Simulation summary

Crystal	System	Theory	Remark	Result
wz-Ga₀.₇₅Sc₀.₂₅N with a cation-site Lu concentration of 8.33%	zero external stress, random alloy modelled by one Ga₃₂Sc₁₂Lu₄N₄₈ SQS, no domain walls	HSE06	not checked against measurements	C11 283 GPa; C12 139 GPa; C13 120 GPa; C33 230 GPa; C44 80 GPa
wurtzite-type GaN containing Ge at 18.8% of cation sites and charge-balancing cation vacancies at 6.25% of cation sites	zero external stress, random alloy modelled by one Ga₃₆Ge₉N₄₈ SQS, no domain walls	r²SCAN	not checked against measurements	C11 324 GPa; C12 115 GPa; C13 83 GPa; C33 353 GPa; C44 89 GPa
polar orthorhombic (Pca21) Hf0.5Zr0.5O2 with Y on 6.25% of the cation sites and compensating vacancies on 1.56% of the O sites	(001) film at +2% biaxial strain, one quasi-random Hf15Zr15Y2O63 cell, single domain, axis 1 the long one and 3 along the polarization as counted from fluorite	LDA	not checked against measurements	C11 311 GPa; C22 367 GPa; C33 343 GPa; C23 116 GPa; C13 101 GPa; C12 109 GPa
w-Al₀.₇₅Sc₀.₂₅N:(Zn,O) with Zn substituting 2.08% of cations and O substituting 2.08% of anions	zero external stress, random alloy modelled by one Al₃₅Sc₁₂ZnN₄₇O SQS, no domain walls	r²SCAN+rVV10	not checked against measurements	C11 326 GPa; C12 147 GPa; C13 130 GPa; C33 248 GPa; C44 103 GPa
polar orthorhombic (Pca21) Hf0.5Zr0.5O2 with Sc on 6.25% of the cation sites and compensating vacancies on 1.56% of the O sites	(111) film at +2% biaxial strain, one quasi-random Hf15Zr15Sc2O63 cell, single domain, axis 1 the long one and 3 along the polarization as counted from fluorite	r²SCAN+rVV10	not checked against measurements	C11 311 GPa; C22 377 GPa; C33 381 GPa; C23 117 GPa; C13 85 GPa; C12 113 GPa
wurtzite Al₀.₆₇Sc₀.₃₃N co-doped with 2.08% C and 2.08% O on the anion sublattice	zero external stress, random alloy modelled by one Al₃₂Sc₁₆CN₄₆O SQS, no domain walls	HSE06	not checked against measurements	C11 315 GPa; C12 151 GPa; C13 132 GPa; C33 208 GPa; C44 106 GPa
wz-AlN with a cation-site Lu concentration of 8.33%	(0001) layer biaxially strained by +1%, one quasi-random Al₄₄Lu₄N₄₈ structure, one polar domain	PBEsol	not checked against measurements	C11 329 GPa; C12 126 GPa; C13 114 GPa; C33 278 GPa; C44 107 GPa
polar Pca2₁ Hf₀.₅Zr₀.₅O₂ containing Ba on 3.12% of cation sites together with compensating O-site vacancies on 1.56% of O sites	(001) film, -1% biaxial strain, Zr₁₆Hf₁₅BaO₆₃ SQS cell, single domain, axis 1 = long axis, axis 3 ∥ P (fluorite reference)	r²SCAN	not checked against measurements	C11 392 GPa; C22 370 GPa; C33 383 GPa; C23 128 GPa; C13 117 GPa; C12 156 GPa
wz-ZnO with a cation-site Sr concentration of 33.3%	zero external stress, random alloy modelled by one Zn₃₂Sr₁₆O₄₈ SQS, no domain walls	r²SCAN+rVV10	not checked against measurements; linear only in small strains	C11 101 GPa; C12 70 GPa; C13 73 GPa; C33 114 GPa; C44 17 GPa
wurtzite Al0.75Sc0.25N with Lu on 8.33% of the cation sites	stress-free, one quasi-random Al32Sc12Lu4N48 cell, single domain	HSE06	not checked against measurements	C11 303 GPa; C12 148 GPa; C13 130 GPa; C33 220 GPa; C44 102 GPa
Li-P co-doped wurtzite GaN with 8.33% Li and 8.33% P on the cation sites	zero external stress, random alloy modelled by one Ga₄₀Li₄P₄N₄₈ SQS, no domain walls	LDA	not checked against measurements	C11 317 GPa; C12 120 GPa; C13 92 GPa; C33 325 GPa; C44 84 GPa
polar Pca2₁ HfO₂ containing Sr on 6.25% of cation sites together with compensating O-site vacancies on 3.12% of O sites	(001) film, +2% biaxial strain, Hf₃₀Sr₂O₆₂ SQS cell, single domain, axis 1 = long axis, axis 3 ∥ P (fluorite reference)	PBEsol	not checked against measurements	C11 234 GPa; C22 319 GPa; C33 318 GPa; C23 96 GPa; C13 71 GPa; C12 69 GPa
polar Pca2₁ ZrO₂ containing Ga on 6.25% of cation sites together with compensating O-site vacancies on 1.56% of O sites	(001) film, -2% biaxial strain, Zr₃₀Ga₂O₆₃ SQS cell, single domain, axis 1 = long axis, axis 3 ∥ P (fluorite reference)	r²SCAN+rVV10	not checked against measurements	C11 394 GPa; C22 398 GPa; C33 419 GPa; C23 151 GPa; C13 123 GPa; C12 186 GPa
wz-GaN with a cation-site In concentration of 8.33%	(0001) layer biaxially strained by +1%, one quasi-random Ga₄₄In₄N₄₈ structure, one polar domain	r²SCAN	not checked against measurements	C11 328 GPa; C12 115 GPa; C13 91 GPa; C33 357 GPa; C44 94 GPa
wz-AlN with a cation-site B concentration of 16.7%	(0001) layer biaxially strained by 0%, one quasi-random Al₄₀B₈N₄₈ structure, one polar domain	r²SCAN	not checked against measurements	C11 436 GPa; C12 145 GPa; C13 118 GPa; C33 401 GPa; C44 133 GPa
polar Pca2₁ phase of HfO₂ with 6.25 cat.% Ti	stress-free, one Hf₃₀Ti₂O₆₄ SQS, monodomain, 1 = long axis, 3 = polarization direction with fluorite as the nonpolar reference	PBEsol	not checked against measurements	C11 363 GPa; C22 390 GPa; C33 383 GPa; C23 124 GPa; C13 103 GPa; C12 137 GPa
wurtzite AlN with Er on 8.33% of the cation sites	stress-free, one quasi-random Al44Er4N48 cell, single domain	LDA	not checked against measurements	C11 353 GPa; C12 145 GPa; C13 122 GPa; C33 317 GPa; C44 105 GPa
Ca-Hf co-doped wurtzite Al₀.₆₇Sc₀.₃₃N with 8.33% Ca and 8.33% Hf on the cation sites	zero external stress, random alloy modelled by one Al₂₄Sc₁₆Hf₄Ca₄N₄₈ SQS, no domain walls	PBEsol	not checked against measurements	C11 256 GPa; C12 154 GPa; C13 132 GPa; C33 118 GPa; C44 100 GPa
Ca-Hf co-doped wurtzite GaN with 16.7% Ca and 16.7% Hf on the cation sites	(0001) layer biaxially strained by 0%, one quasi-random Ga₃₂Ca₈Hf₈N₄₈ structure, one polar domain	r²SCAN+rVV10	not checked against measurements	C11 248 GPa; C12 126 GPa; C13 113 GPa; C33 222 GPa; C44 66 GPa
wurtzite-type Al₀.₇₅Sc₀.₂₅N containing Si at 6.25% of cation sites and charge-balancing cation vacancies at 2.08% of cation sites	(0001) layer biaxially strained by -2%, one quasi-random Al₃₂Sc₁₂Si₃N₄₈ structure, one polar domain	r²SCAN+rVV10	not checked against measurements	C11 345 GPa; C12 164 GPa; C13 123 GPa; C33 290 GPa; C44 87 GPa
polar Pca2₁ Hf₀.₅Zr₀.₅O₂ containing La on 6.25% of cation sites together with compensating O-site vacancies on 1.56% of O sites	(111) film, -1% biaxial strain, Hf₁₅Zr₁₅La₂O₆₃ SQS cell, single domain, axis 1 = long axis, axis 3 ∥ P (fluorite reference)	PBEsol	not checked against measurements	C11 365 GPa; C22 357 GPa; C33 358 GPa; C23 126 GPa; C13 122 GPa; C12 149 GPa
polar orthorhombic (Pca21) Hf0.5Zr0.5O2 with Si on 3.12% of the cation sites	stress-free, one quasi-random Zr16Hf15SiO64 cell, single domain, axis 1 the long one and 3 along the polarization as counted from fluorite	LDA	not checked against measurements	C11 410 GPa; C22 393 GPa; C33 374 GPa; C23 137 GPa; C13 131 GPa; C12 167 GPa
wurtzite AlN with Mg on 12.5% of the cation sites and Si on 12.5% of the cation sites	stress-free, one quasi-random Al36Mg6Si6N48 cell, single domain	PBEsol	not checked against measurements	C11 352 GPa; C12 130 GPa; C13 104 GPa; C33 325 GPa; C44 104 GPa
Mg-Ti co-doped wurtzite GaN with 25% Mg and 25% Ti on the cation sites	zero external stress, random alloy modelled by one Ga₂₄Mg₁₂Ti₁₂N₄₈ SQS, no domain walls	r²SCAN	not checked against measurements	C11 280 GPa; C12 127 GPa; C13 111 GPa; C33 248 GPa; C44 78 GPa